First-principles data

formula; symmetry; functional; electronic density of states near the Fermi level (within about 0.4 eV) [states/eV per atom]
Sr3BiS4; I4/mmm; vdW-DF3-opt1; 0.172